Simulation summary

At the r2SCAN on r2SCAN+rVV10 geometries level, a surface Co atom (bonded to 9 Co, and to In of the adsorbate; level with the adsorbate-free surface's top heavy atom; one of 2 alike) beside reacted InCl3 (split into In (on Co) and 3 × Cl (on Co)) on bare Co(0001) (coverage 1.19 per nm²) (remark: other products may be lower) shows a ground-state Bader charge of Co of -0.18 e, a QTAIM charge of Co in the presence of the core hole, including the hole's charge of -0.24 e, a local spin moment ms(Co) in the ground state of 1.70 μ_B and a m_spin at the Co site (core hole present) of 0.42 μ_B.